Simulation summary

Formula & Symmetry & Case & Method & Remark & Result \\
\hline
monoclinic hafnia & P2$_{1}$/c & Os$_\text{Hf}$ center, charge +3, spin 1/2, about C1 symmetry, nucleus: O with 1 Os at 1.95 Å and 3 Hf at 2.23 to 2.37 Å, 1.95 Å from the atom with the most spin & HSE06 & - & N$_{p}$↑ − N$_{p}$↓ in the atom's PAW sphere 0.030 electrons \\
4H-silicon carbide & P6$_{3}$mc & defect pair of a vanadium-for-Si substitution and a C vacancy defect, 4H polytype, charge +1, spin 1, on the hexagonal site of C and the hexagonal site of Si, about C3v symmetry, nucleus: Si with 4 C at 1.86 to 1.90 Å, 3.09 Å from the atom with the most spin, mean of 6 alike & HSE06 & - & Voronoi atomic spin population ρ 0.007 electrons; s-projected spin magnetization within the atom's PAW sphere 0.003 electrons; N$_{p}$↑ − N$_{p}$↓ in the atom's PAW sphere 0.003 electrons \\
gaseous ZrO2 & - & name: zirconium dioxide & B2GP-PLYP-D3(BJ)//ωB97X-D3(BJ) & this method's mean absolute error is over its lab check's limit & adiabatic electron affinity 1.59 eV \\
reaction MoCp(CO)2(NO)* → MoCp(CO)(NO)* + CO* on Mo(110) precovered with 4.6 NH per nm² & - & simulation cell of 1.75 nm² in the surface plane & harmonic transition-state theory on optB88-vdW//rev-vdW-DF2 & the same calculation in rev-vdW-DF2 missed its lab check on clean surfaces' barriers; may be too fast, as any rise to the separated fragments isn't counted & log10 of the reactive sticking coefficient at 300 °C, neglecting site blocking by the layer 0.0 \\
scission of surface-bound Al(CH$_{3}$)Cl into surface-bound AlCl and CH$_{3}$ on Rh(100) & - & - & rev-vdW-DF2 & the saddle is mainly another motion than the bond's breaking & stretched Al-C bond length in the TS geometry (bond breaking) 2.33 Å; modulus of the imaginary harmonic frequency of the transition structure on a rigid slab 47 cm-1; Bader charge on the adsorbate in the transition state (net) 0.91 e; zero-point energy correction to the forward activation energy -0.01 eV \\
orthorhombic GeSe & - & Ce incorporated on the Ge sublattice & DD-RSH-CAM & this charge state isn't settled & minimum Ce–Se interatomic distance in charge state +1 2.95 Å; magnitude of the Ce displacement from its lattice site for defect charge +1 0.63 Å \\
amorphous ZnSnO3 & - & reaction Zn-O + NH3 → Zn-NH2 + H-O of one molecule with one Zn-O bond, at one 2.1 Å bond picked as typical, with the attacked Zn bonded to 6 O, and the leaving O to 3 Zn and 1 Sn at angles of 89°, 107° and 148° to the bond & rev-vdW-DF2 on r2SCAN+rVV10 geometries & not checked against measurements; a learned potential made the glass; other bonds change too; the search is unsure in glasses with a metal; the energy may include a settling of the glass & energy of the unreacted molecule adjacent to the bond vs. the isolated molecule and guest-free glass 1.38 eV \\
A-type lanthana & - & Ge$_\text{La}$-Vac$_\text{O}$ complex, charge 0, spin 1/2, on the O site with 4 La at a mean 2.39 Å, about Cs symmetry, nucleus: O with 5 La at 2.40 to 2.85 Å, 3.19 Å from the atom with the most spin & HSE06 & this charge is never the stable one & isotropic ¹⁷O HFCC -14.6 MHz; uniaxial hyperfine constant b of the oxygen-17 nucleus (A∥ = a + 2b) -3.25 MHz; ¹⁷O quadrupolar coupling constant C$_{Q}$ 1.36 MHz; EFG asymmetry parameter η 0.01; Voronoi atomic spin population ρ 0.034 electrons; s-projected spin magnetization within the atom's PAW sphere 0.002 electrons \\
pyridine adsorbate on pristine InAs(110) & - & associative (non-dissociative) adsorption at 0.64 nm⁻² & HSE06-D3//r2SCAN+rVV10 & the same calculation in r2SCAN+rVV10 missed its lab check & E$_{ads}$ (negative for stable adsorption) -1.32 eV \\
aluminum nitride & P6$_{3}$mc & Co substituting for Al at an a-type threading edge dislocation (TED), Burgers vector 1/3⟨11-20⟩, line along [0001], glide plane (1-100), core structure: 4 ring, one defect per 10.0 Å of line & HSE06 on r2SCAN geometries & the same calculation in r2SCAN missed its lab check in Si; the clean core has a lower form, which was corrected for & segregation energy to the dislocation with E$_{F}$ at VBM + 0.5 eV, sign chosen so that positive means attraction 1.40 eV; segregation energy to the dislocation with E$_{F}$ at VBM + 3.72 eV, sign chosen so that positive means attraction 1.27 eV \\
ordered Ga$_{0.75}$Al$_{0.25}$P & P$\bar{4}$3m & Te$_\text{P}$ center, atomically ordered alloy, growth limit most favourable to defect formation, tellurium and phosphorus chemical potentials of -0.24 and -0.4 eV, respectively, measured from the elements & r2SCAN with HSE06 band edges & not checked against measurements & formation energy in the +1 charge state with the Fermi level at the valence band maximum -0.42 eV; formation energy in the -1 charge state with the Fermi level at the valence band maximum 4.20 eV; defect formation enthalpy with the Fermi energy at midgap 0.72 eV \\
alpha-cristobalite SiO$_{2}$ (101) surface carrying 4.9 × 10¹⁴ single silanols/cm² & - & band of the Si-O stretch of OH bonded to Hf and Si (mixed with the torsion of OH bonded to Si; 2 modes per cell) at the reacting site before the step Hf-O-H* + SiCl4 → Hf-O-SiCl3* + HCl (earlier: HfCl4 binds at O-H and loses Cl as HCl, then H2O replaces the grafted group's Cl with OH, releasing HCl (three times)), lateral cell size 1.6 nm² & r2SCAN+rVV10 & such values missed their lab check in r2SCAN+rVV10 & minimum harmonic wavenumber among the band's modes 839 cm-1; maximum harmonic wavenumber among the band's modes 857 cm-1; harmonic wavenumber ν̃ probed by a surface-normal electric field 856 cm-1; ω$_{harm}$ (E ∥ surface) 841 cm-1 \\
Si$_{0.75}$Ge$_{0.25}$(001) channel strained to Si with HfO$_{2}$/SiO$_{2}$ as gate dielectric & - & Si atom (bonded to 3 Si at 2.36 to 2.39 Å and 1 Ge at 2.48 Å; 3.7 Å from the defect's centre; 7.4 Å into the Si0.75Ge0.25 from the Si0.75Ge0.25/SiO2 interface at the channel's upper face) at a Si vacancy (charge -1; spin moment 1 μB; 7.3 Å into the Si0.75Ge0.25 from the Si0.75Ge0.25/SiO2 interface at the channel's upper face) in a stack & PBEsol ΔSCF on HSE06 geometries & atoms' shifts narrowly missed their lab check; one small model of the interface; the alloy is an ordered stand-in; the frozen core made Si's shifts 12% too large in test molecules & initial-state term of the Si 2p XPS chemical shift, measured from the mean peak position within the Si$_{0.75}$Ge$_{0.25}$ layer of the defect-free model -0.25 eV; ΔE$_{B}$(Si 2p), final-state component, referred to the average line inside the Si$_{0.75}$Ge$_{0.25}$ in the defect-free structure -0.09 eV \\
a-InGaO (In:Ga = 1:1) & - & O atom (bonded to 2 In and 1 Ga; 3.88 Å from the defect) at an O vacancy (charge 0; the missing O was bonded to 3 Ga; nearest metals Ga at 1.4 Å, Ga at 1.9 Å, Ga at 2.3 Å, In at 3.4 Å and Ga at 3.7 Å) & r²SCAN & such values missed their lab check; a learned potential made the glass & ¹⁷O quadrupolar coupling constant C_Q 6.12 MHz; EFG asymmetry parameter η 0.45 \\
the aqueous oxidation of the Si-Ge bond of Si(GeH3)(OH)F-GeH3 (a cluster model of SiGe) by HO2⁻ & - & 3 further explicit waters, etchant at 1 mol/L, multistep oxidation & LC-ωPBE-D3(BJ)/SMD//B3LYP-D4 & this method missed its lab check; the change with temperature is unreliable; ωB97M-V's barriers for Ge and SiGe are far above those from measured etch rates & common logarithm of the transition-state theory (TST) rate per bond per second in 1 molar etchant at 80 °C 2.5 \\
cubic diamond (carbon) & - & Be$_\text{C}$-O$_\text{C}$ complex, charge -1, spin 1/2, about Cs symmetry, nucleus: C with 3 C at 1.48 to 1.49 Å, with the most spin & r2SCAN on HSE06 geometries & - & Voronoi atomic spin population ρ 0.675 electrons \\
monoclinic zirconium dioxide & P2$_{1}$/c & C$_\text{O}$-Mg$_\text{Zr}$ complex, charge -1, spin 1/2, on the O site with 3 Zr at a mean 2.09 Å, about C1 symmetry, nucleus: Zr with 6 O at 2.10 to 2.29 Å and 1 C at 2.38 Å, 2.38 Å from the atom with the most spin & HSE06 & this charge is never the stable one & f-electron spin density integrated over the atomic PAW sphere 0.001 electrons \\
IrAl$_{3}$ & P6$_{3}$/mmc & Na$_{3}$As-type, (01$\bar{1}$0)[2$\bar{1}$$\bar{1}$0] shear, other stress components relaxed & r²SCAN & - & true shear stress at a shear strain of 1.4% 0.53 GPa; true shear stress at a shear strain of 3.5% 1.57 GPa; true shear stress at a shear strain of 7% 3.64 GPa; true shear stress at a shear strain of 10.5% 5.36 GPa; true shear stress at a shear strain of 14% 7.47 GPa; true shear stress at a shear strain of 17.5% 9.50 GPa \\
inverse spinel zinc orthostannate & P4$_{1}$22 & Ni$_\text{i}$ center & HSE06 & this charge state isn't settled & minimum Ni–O interatomic distance in charge state +3 1.89 Å; minimum Ni–O interatomic distance in charge state +2 2.05 Å; minimum Ni–O interatomic distance in charge state +1 1.86 Å \\
zinc-blende Ge$_{0.5}$Si$_{0.5}$ & - & W$_\text{Ge}$ center, modeled as ordered, q = -2 defects at 1E20/cm³, no phonon scattering by electrons or holes & PBEsol (partly with r2SCAN force constants) + T-matrix and Boltzmann transport & the same calculation in r2SCAN missed its lab check on dopants that give free carriers; from a small supercell, whose images affect the defect strongly; the real, disordered material conducts heat much less well & k$_{L}$ (T = 300 K, boundary scattering length 20 nm) 6.66 W/(m K); k$_{L}$ (T = 300 K, boundary scattering length 100 nm) 12.7 W/(m K); k$_{L}$ (T = 300 K, boundary scattering length 1000 nm) 21.2 W/(m K) \\
non-crystalline In–Ga–Zn oxide with [In]:[Ga]:[Zn] = 1:4:1 & - & O atom (bonded to 1 In, 2 Ga and 1 Zn; to 1 In, 1 Ga and 1 Zn without the defect; 2.89 Å from the defect) at an O vacancy holding one H (charge -1; as H on metal; the missing O was bonded to 1 In, 1 Ga and 2 Zn; nearest metals Zn at 1.9 Å, Zn at 2.0 Å, Ga at 2.2 Å, In at 2.2 Å and Ga at 3.4 Å) & LAK on r2SCAN geometries & such values missed their lab check; a learned potential made the glass; metals trap two of the electrons, and in HSE06 such forms are almost never as stable as charge +1; includes a lasting rearrangement of the glass & ¹⁷O quadrupolar coupling constant C_Q 2.76 MHz \\
gas-phase oxidative addition Ru(C2H5)Cp(CO) + HBr → RuH(C2H5)CpBr(CO) & - & - & PBE0-D3(BJ)//ωB97X-D3(BJ) & the same calculation in ωB97M-V missed its lab check on transition metals' reaction enthalpies; a species has a lower, rearranged form & ΔH of reaction at 298 K -64.5 kJ mol⁻¹ \\
amorphous In-Zn oxide (In:Zn = 1:5) & - & Zn atom (bonded to 4 O; 3.37 Å from the defect) at an O vacancy (charge +2; the missing O was bonded to 1 In and 2 Zn; nearest metals In at 2.1 Å, Zn at 2.3 Å, Zn at 2.4 Å, Zn at 3.1 Å and Zn at 3.1 Å) & r²SCAN & not checked against measurements; a learned potential made the glass; without the cell's charged background, about 0.2 eV higher per unit of positive charge; with the core hole its sign may differ & initial-state Zn 1s binding energy relative to the average for zinc in the defect-free film -0.04 eV; initial-state Zn 1s core-level binding energy shift relative to the same atom in the defect-free structure -0.12 eV \\
ferroelectric LiTaO3 & R3c & interstitial Au & HSE06 & a lower state may be missing; spin-orbit coupling matters here, and is left out; a less sure level; may be too deep; less sure for a partly filled d or f shell; the host's gap is unsure; the guest may have taken a host atom's site; this method missed its lab check & (0/1+) defect level above the top of the valence band 5.09 eV; (0/1+) defect level below the bottom of the conduction band 0.34 eV \\